{"compound": "PbLa2TiO6", "space_group": "P21/c", "method": "HSE06 hybrid DFT", "computed band gap [eV]": 3.0}
{"compound": "VCr2W3Pt6", "space_group": "C2/m", "method": "DFT (PBEsol)", "density [g/cm³]": 18.05, "mean distance to the nearest neighbour [Å]": 2.667, "lattice constant a [Å]": 7.597, "lattice constant b [Å]": 7.966, "lattice constant c [Å]": 6.004, "β of the conventional cell [°]": 108.1}
{"compound": "Li2BeSi", "space_group": "F-43m", "method": "PBEsol on HSE06 bands with spin–orbit coupling", "electron mobility at 300 K (mean over directions) [cm²/(V s)]": 289.6}
{"compound": "IrBiTe", "space_group": "Pca21", "method": "r2SCAN meta-GGA", "hole mass (harmonic mean over directions) [m_e]": 0.255}